Simulation summary

When LiRbS5U2 in I4/mcm, #140 is calculated with HSE06, the calculated minimum direct band gap is 1.88 eV.

We ran r2SCAN on AlB4Ta in P6/mmm, #191 and found that its L* is 77, its a* (CIELAB colour) is 0.00, its CIELAB b* is 0.00 and its CIELAB chroma is 0.00.

We ran r2SCAN on Ba3Zn9In2 in Immm and found that its first-neighbor distance r(Zn–Zn) is 2.64 Å, its Zn–In nearest-neighbor distance is 2.85 Å and its Ba–Zn nearest-neighbor distance is 3.29 Å.

When Au2La6NPd in P2_1/c, #14 is calculated with r2SCAN, the 5d orbital population per La atom (occupied states) is 2.0, the EF-referenced center of mass of the occupied La 5d partial DOS is -1.76 eV, the 4f orbital population per La atom (occupied states) is 0.2, the EF-referenced center of mass of the occupied La 4f partial DOS is -1.99 eV, the 4d orbital population per Pd atom (occupied states) is 9.2 and the EF-referenced center of mass of the occupied Pd 4d partial DOS is -3.75 eV.

When AlHf2Ni4Si3 in P-4m2, #115 is calculated with r2SCAN, the Al NQCC (absolute value) is 3.82 MHz and the Al NQR frequency ν_NQR (highest line) is 1.15 MHz.

When Ba4O15PtSm4Zn3 in P6_3mc, #186 is calculated with HSE06 (remark: 4f levels left out), the calculated minimum direct band gap is 4.32 eV, the calculated SOC-corrected band gap is 4.13 eV and the calculated minimum direct band gap with spin-orbit coupling is 4.17 eV.

When Ba4InNb3O12 in Im-3m, #229 is calculated with r2SCAN, the net magnetic moment μ is 0.10 Bohr magnetons per atom.

We ran r2SCAN on CoLa3Sn7 in Amm2, #38 and found that its volume per atom is 26.7 Å³ per atom.

When C8H8Br2 in P2_1/c, #14 is calculated with r²SCAN+rVV10, the ratio of bulk to shear moduli (K/G) is 1.76, the longitudinal sound velocity vL is 3.13 km/s, the transverse speed of sound is 1.78 km/s, the mean sound velocity vm is 1.98 km/s, the Debye temperature is 264 K and the minimal lattice thermal conductivity (k_min) is 0.75 W/mK.

When GaLa2Zn7 in P-4m2, #115 is calculated with r2SCAN, the imaginary dielectric function ε2 (interband only) at 3 eV is 9.7 and the imaginary dielectric function ε2 (interband only) at 5 eV is 8.4.

We ran r2SCAN on Cs2PbHgO4 in C2 and found that its energy above the ground-state hull is 36 meV/atom, its cohesive energy is 3.08 eV per atom, its D_calc is 6.97 g cm⁻³ and its ΔHf (incl. SOC) is -1.059 eV per atom.

When PScTa in Pnma, #62 is calculated with r2SCAN, the imaginary dielectric function ε2 (interband only) at 0.5 eV is 23, the imaginary dielectric function ε2 (interband only) at 0.75 eV is 30, the imaginary dielectric function ε2 (interband only) at 1 eV is 26, the imaginary dielectric function ε2 (interband only) at 1.25 eV is 24, the imaginary dielectric function ε2 (interband only) at 1.5 eV is 22 and the imaginary dielectric function ε2 (interband only) at 2 eV is 22.

When AuBi2K3 in C2/c, #15 is calculated with r²SCAN+rVV10, the average atomic basin volume of potassium from Bader analysis is 23.5 Å3, the average atomic basin volume of gold from Bader analysis is 38.5 Å3 and the average atomic basin volume of bismuth from Bader analysis is 52.0 Å3.

We ran HSE06 on Br8CsMn2Sr in P-3, #147 and found that its calculated band gap in one spin channel is 5.66 eV.

We ran r2SCAN on LaN4Na2Tc in Pmn2_1, #31 and found that its La NQCC (absolute value) is 27.0 MHz, its La NQR frequency ν_NQR (highest line) is 5.48 MHz, its principal EFG component Vzz at the Tc site is 6.21 ×10²¹ V/m², its η of the EFG at Tc is 0.63, its Tc NQCC (absolute value) is 19.4 MHz and its Tc NQR frequency ν_NQR (highest line) is 3.12 MHz.

We ran r2SCAN on Cu2GaZn2 in C2/m, #12 and found that its 4p orbital population per Ga atom (occupied states) is 3.3 and its EF-referenced center of mass of the occupied Ga 4p partial DOS is -4.26 eV.

When the 119Sn Mössbauer spectrum of Mg3Pt12Sn in P4/mmm, #123 is calculated with r2SCAN, the Sn isomer shift δ (vs. CaSnO3 or SnO2) is 1.50 mm/s, the nuclear quadrupole splitting of Sn is -0.17 mm/s, the principal EFG component Vzz at the Sn site is 2.10 ×10²¹ V/m² and the η of the EFG at Sn is 0.00.

When CaGa3LaS7 in P2_1, #4 is calculated with r²SCAN shifted to the HSE06 gap, the n(0) is 2.27, the high-frequency relative permittivity is 5.16, the refractive index at a wavelength of 589 nm is 2.37, the static electronic birefringence is 0.071, the birefringence Δn at 589 nm is 0.082 and the Vd is 18.

We ran r2SCAN on BaInSn in P6_3/mmc, #194 and found that its modulus of rigidity is 21.8 GPa, its tensile modulus is 54.0 GPa, its Poisson's coefficient ν is 0.24, its D_calc is 5.87 g cm⁻³, its bulk modulus (K) is 32.6 GPa and its AU is 1.1.

When Br12PY7 in R-3, #148 is calculated with HSE06, the calculated minimum direct band gap is 0.25 eV, the calculated SOC-corrected band gap is 0.25 eV and the calculated minimum direct band gap with spin-orbit coupling is 0.25 eV.

We ran r2SCAN on CrS3Y in Pnma, #62 and found that its average Bader charge of Y is 2.04 e, its average Bader charge of Cr is 1.39 e and its average Bader charge of S is -1.14 e.

When BaIn2Sb in P4mm, #99 is calculated with r²SCAN+rVV10, the L* is 76, the a* (CIELAB colour) is -2, the CIELAB b* is -5 and the CIELAB chroma is 5.

We ran r²SCAN+rVV10 on Al2Te5 in C2/m, #12 and found that its average Bader charge of Al is 1.96 e and its average Bader charge of Te is -0.79 e.

We ran r2SCAN on Hf4Zn3Ga in Pmm2 and found that its principal EFG component Vzz at the Ga site is 6.77 ×10²¹ V/m², its η of the EFG at Ga is 0.03, its Ga NQCC (absolute value) is 28.0 MHz and its Ga NQR frequency ν_NQR (highest line) is 14.0 MHz.